Q: What does RPBE//r²SCAN+rVV10 give for the etch step (*O)3SiF + ClF3(g) → (*O)2SiF2 + *OClF2 (ClF3 breaking the Si-O back bond) on α-cristobalite SiO$_2$(101) with a surface F concentration of 4.9 × 10¹⁴ atoms/cm² (computational cell spanning 1.63 nm² in the surface plane) (remark: r2SCAN+rVV10 missed its lab check on barriers; a lower path may exist)?
A: The E(TS) − E(adsorbed reactants) is 0.99 eV, the TS energy relative to isolated reactants is 1.18 eV and the effective barrier (largest energy rise from an earlier to a later state along the pathway) is 1.27 eV.

Task: estimate the rev-vdW-DF2//r²SCAN+rVV10 result for the reaction SiH2CH3* + H* → SiH2* + CH4(g) (elimination from an adsorbed fragment; the group's CH3 leaves with the other site's H) at the two atoms of one dimer (Si-SiH2CH3 and Si-H) on otherwise H-passivated Si(001)-2×1 surface (cell cross-section 2.36 nm² parallel to the surface) (remark: not checked against measurements; may be too high, as the path was followed without spin).
Answer: E$_a$ 2.70 eV